Ga₂Al₃BAs₆ in Cm by DFT-r2SCAN -> E_form -0.38 eV per atom
Ca2GaGeAs in P21/m by PET-OMAD-S (machine-learned potential) -> E_form -0.70 eV per atom
Au₂Ag₃In₂ in C2/m by DFT-PBEsol -> E_form -0.09 eV per atom
CaGaAl₂ in Pnma by DFT-HSE06 (remark: doubtful: it includes the strain energy of another functional's geometry) -> E_form -0.34 eV per atom
Zn3Al5 in R-3m by r2SCAN+D3(BJ) (remark: doubtful: it includes the strain energy of another functional's geometry) -> E_form 0.04 eV per atom
Sc4Ru2ZnGa in R-3m by rev-vdW-DF2 (remark: doubtful: it includes the strain energy of another functional's geometry) -> E_form -0.57 eV per atom
PbCdSn₂Te₄ in C2/m by PET-OMat-S (machine-learned potential) -> E_form -0.32 eV per atom
CaCo₂N₂ in I4/mcm by PET-OMat-S (machine-learned potential) -> E_form -0.36 eV per atom
MoPdRh₇ in Imm2 by r2SCAN-L (remark: doubtful: it includes the strain energy of another functional's geometry) -> E_form -0.10 eV per atom
Cu₃ZnAl₂ in Imma by vdW-DF2 (remark: doubtful: it includes the strain energy of another functional's geometry) -> E_form -0.05 eV per atom
Ni₅Al in Pmmn by TM (remark: doubtful: it includes the strain energy of another functional's geometry) -> E_form -0.26 eV per atom
CsCl-type cesium hydride by DFT (LDA) (remark: doubtful: it includes the strain energy of another functional's geometry) -> E_form -0.28 eV per atom; vs experimental value: CsH (rock-salt, Fm-3m): formation enthalpy -0.293 eV/atom
Ba₅SnS₆ in C2/m by PET-MAD-S 1.6 (machine-learned potential) -> E_form -2.11 eV per atom
Sc₂W₂C₃ in C2/m by r2SCAN+SOC (remark: doubtful: it includes the strain energy of another functional's geometry) -> E_form -0.56 eV per atom
SrIn2I4 in C2/m by PET-MAD-S 1.6 (machine-learned potential) -> E_form -1.26 eV per atom
ZrCuSi₂ in P4/nmm by MACE-MPA-0 (machine-learned potential) -> E_form -0.55 eV per atom
SrNi₄P₂ in P4₂/mnm by vdW-DF-cx (remark: doubtful: it includes the strain energy of another functional's geometry) -> E_form -0.64 eV per atom
Ga₄Al₃N₇ in Cm by TM (remark: doubtful: it includes the strain energy of another functional's geometry) -> E_form -0.92 eV per atom
TiIr₂Ga in I4/mmm by DFT-PBEsol -> E_form -0.79 eV per atom
In₂AlN₂As in Imm2 by DFT-HSE06 (remark: doubtful: it includes the strain energy of another functional's geometry) -> E_form -0.26 eV per atom
ZrP₂O₆F₂ in P-3m1, sheet, number of layers: 1 by r2SCAN+D3(BJ) -> E_form -2.93 eV per atom
Ni4Cu2Ag2In3Sn in Imm2 by MACE-MPA-0 (machine-learned potential) -> E_form -0.01 eV per atom
ZrTi₂N₃ in P-62c by DFT-r2SCAN -> E_form -1.58 eV per atom
Mg2La3Ag in P4/mmm by DFT-PBEsol -> E_form -0.14 eV per atom
LaCrB₄ in Cmmm by TM (remark: doubtful: it includes the strain energy of another functional's geometry) -> E_form -0.50 eV per atom
MnNiCu₂ in I4/mmm by DFT-HSE06 (remark: doubtful: it includes the strain energy of another functional's geometry) -> E_form -0.06 eV per atom
AgSn₂Bi in Cmcm by PET-OMat-S (machine-learned potential) -> E_form 0.05 eV per atom
Cs₂TeI₄ in I4/mmm by SevenNet-l3i5 (machine-learned potential) -> E_form -1.06 eV per atom
In4B4P2SbAs5 in I-42m by DFT-PBEsol -> E_form 0.15 eV per atom
PbCdSn₂S₄ in C2/m by DFT (LDA) (remark: doubtful: it includes the strain energy of another functional's geometry) -> E_form -0.55 eV per atom
WReS₄ in Cm, sheet, number of layers: 1 by rev-vdW-DF2 -> E_form -0.61 eV per atom
Cu₂Sn₃ in P6₃/mmc by BEEF-vdW -> E_form 0.04 eV per atom